Q: What does PBEsol give for VMo<sub>4</sub>Ge<sub>3</sub> [I4/mcm]?
A: The D(E) averaged from about 0.4 eV below to about 0.4 eV above E<sub>F</sub> is 0.632 states/eV per atom, the shear modulus (VRH average) is 112.0 GPa, the polycrystalline Young's modulus (Hill) is 288.9 GPa, the c<sub>11</sub> is 392.2 GPa, the c<sub>12</sub> is 177.0 GPa and the c<sub>13</sub> is 138.2 GPa.

Task: estimate the r2SCAN result for Mg<sub>4</sub>Cu<sub>2</sub>Zn [R-3m].
Answer: D(E) averaged from about 0.2 eV below to about 0.2 eV above E<sub>F</sub> 0.282 states/eV per atom

Q: What does HSE06 give for BiIn<sub>3</sub>S<sub>6</sub> [P2<sub>1</sub>/m]?
A: The calculated VBM–CBM gap is 2.42 eV.

Task: estimate the LDA result for a sheet of Zr2Sn2S7Se [Pm] (1 layer).
Answer: IP 6.62 eV

Task: estimate the HISS result for the (100) face of Sr<sub>3</sub>PdP<sub>4</sub> [Immm] (11.5 Å film).
Answer: E<sub>vac</sub> − E<sub>F</sub> 3.55 eV

Q: What does r2SCAN give for the (11-20) face of Ba<sub>2</sub>Pt<sub>2</sub>Al [R-3m] (6.5 Å film)?
A: The mean nearest-neighbor separation is 2.708 angstrom, the z<sub>max</sub> − z<sub>min</sub> of the slab's atomic positions is 5.498 angstrom and the minimum atomic pair distance r<sub>min</sub> is 2.484 angstrom.

Q: What does PBEsol give for the (001) face of MnPt<sub>6</sub>Ni<sub>5</sub> [P2/m] (19.4 Å film)?
A: The E<sub>vac</sub> − E<sub>F</sub> is 5.41 eV.

Q: What does r2SCAN give for a neutral Te-on-Se antisite (TeSe) (next to 5 Pb and 1 Sn) in Pb<sub>3</sub>SnSe<sub>3</sub>Te [Amm2] (32-atom cell)?
A: The average outward relaxation of the first-neighbor shell around the defect is 0.091 angstrom.

Task: estimate the PBEsol result for the (100) face of FeCoPt [I4mm] (5.3 Å film).
Answer: mean nearest-neighbor separation 2.412 angstrom, z<sub>max</sub> − z<sub>min</sub> of the slab's atomic positions 3.953 angstrom and minimum atomic pair distance r<sub>min</sub> 2.290 angstrom

Task: estimate the r2SCAN result for Ti<sub>4</sub>SnN<sub>2</sub>O [P-6m2].
Answer: D(E) averaged from about 0.4 eV below to about 0.4 eV above E<sub>F</sub> 0.514 states/eV per atom

Q: What does r2SCAN give for the (10-11) face of RuNi<sub>2</sub>Cu<sub>2</sub> [R-3m] (6.6 Å film)?
A: The mean nearest-neighbor separation is 2.448 angstrom, the z<sub>max</sub> − z<sub>min</sub> of the slab's atomic positions is 5.920 angstrom and the minimum atomic pair distance r<sub>min</sub> is 2.422 angstrom.

Task: estimate the HSE03 result for the (100) face of Pb<sub>4</sub>SnTe<sub>5</sub> [I4/mmm] (9.1 Å film).
Answer: calculated VBM–CBM gap 0.98 eV
In the lab, Pb0.8Sn0.2Te (alloy, Fm-3m) shows a band gap of 0.21 eV (300 K, p-type, near-surface region, from extrapolation of capacitance curve, electrolyte capacitance-voltage).

Task: estimate the WC result for Zn<sub>2</sub>OSe [I-42d].
Answer: calculated widest band gap in the vicinity of the Fermi level 0.579 eV and calculated HOMO-LUMO energy gap ΔE<sub>HL</sub> 0.579 eV

Task: estimate the HSE06 result for neutral Al on the In site in Al$_{4}$GaInSb$_{6}$ [#6] (48-atom host supercell, chemical potentials taken from the elemental phases) (remark: doubtful: it includes the strain energy of another functional's geometry).
Answer: defect formation enthalpy ΔH<sub>f</sub> -0.20 eV

Q: What does PBE0 give for CaGaI<sub>3</sub> [C2/m]?
A: The calculated widest band gap in the vicinity of the Fermi level is 4.544 eV and the calculated HOMO-LUMO energy gap ΔE<sub>HL</sub> is 4.544 eV.

Q: What does r2SCAN give for a neutral Y interstitial in Y6AlTe2 [P-62m] (27-atom cell)?
A: The D(E) averaged from about 0.4 eV below to about 0.4 eV above E<sub>F</sub> is 0.963 states/eV per atom.

Task: estimate the MGGAC result for Ca6Ag16N [Im-3m].
Answer: D(E) averaged from about 0.4 eV below to about 0.4 eV above E<sub>F</sub> 0.364 states/eV per atom

Task: estimate the HSE06 result for a neutral Te interstitial in W2SeTe3 [P-3m1] (48-atom cell) (remark: doubtful: the cells may differ in a second way, such as a distortion that only some of them made, so their differences needn't come from the stated change).
Answer: calculated widest band gap in the vicinity of the Fermi level 0.390 eV and calculated HOMO-LUMO energy gap ΔE<sub>HL</sub> 0.390 eV

Q: What does r2SCAN+SOC give for a neutral Si vacancy (VSi) (9-fold site) in HfRh<sub>6</sub>Si<sub>4</sub> [P-6m2] (33-atom cell, from the pure elements)?
A: The defect formation enthalpy ΔH<sub>f</sub> is 3.85 eV.

Task: estimate the PBEsol result for MgCu3O4 [Cmmm].
Answer: net magnetic moment μ 0.16 Bohr magnetons per atom

Task: estimate the WC result for a neutral Cu-on-Pd antisite (Cu<sub>Pd</sub>) in V<sub>3</sub>PdCu [I4mm] (25-atom cell, from the pure elements) (remark: doubtful: it includes the strain energy of another functional's geometry).
Answer: defect formation enthalpy ΔH<sub>f</sub> 0.72 eV

Task: estimate the HSE06 result for the (100) face of Nb<sub>3</sub>B<sub>4</sub> [Immm] (6.3 Å film).
Answer: calculated VBM–CBM gap 0.00 eV
In experiments on bulk Nb3B4 (Immm), the band gap is 0 eV (metallic, no gap).

Task: estimate the r2SCAN result for a Si atom occupying a C lattice site (SiC) (site 3 of 3) in Ti<sub>8</sub>C<sub>5</sub> [R-3m] (1 in 10) (remark: doubtful: the average over energy may be far from the value at the Fermi level itself, and can even change the other way).
Answer: D(E) averaged from about 0.4 eV below to about 0.4 eV above E<sub>F</sub> 0.501 states/eV per atom

Q: What does MACE-MPA-0 (machine-learned potential) give for a neutral In vacancy (VIn) in InAl<sub>3</sub>P<sub>3</sub>Sb [R3m] (32-atom cell, from the pure elements)?
A: The defect formation enthalpy ΔH<sub>f</sub> is 2.74 eV.